First-principles data

crystal & symmetry & theory & result \\
\hline
YPd₄B & P6/mmm & DFT-PBEsol & N(E) within ~0.4 eV of EF 0.328 states/eV per atom \\
Ni2GeNb & Pmmn & MACE-MPA-0 (machine-learned potential) & volume per atom 13.6 Å³/atom \\